Within DFT-r2SCAN, substitutional Cu on the Mo site at the maximum of the generalized stacking fault energy (GSFE) curve for 1/2[11$\bar{1}$] slip on the (112) plane in Mo (molybdenum) (Im$\bar{3}$m, cubic) is found to have a Bader charge of Cu (on the site nearest the fault plane) of -0.46 e, a distance from Cu to its nearest atom (on the site nearest the fault plane) of 2.624 Å, a Bader charge of Cu (far from the fault) of -0.36 e, a distance from Cu to its nearest atom (far from the fault) of 2.743 Å and a relaxation volume (far from the fault) of -3.0 Å³.